Calculated properties

compound & method & correction by diffusion Monte Carlo to the cohesive energy [eV per atom] \\
\hline
Suzuki phase Li$_6$MgBr$_8$ & diffusion Monte Carlo on cohesion (with LDA's fixed nodes, against r²SCAN) & 0.09 \\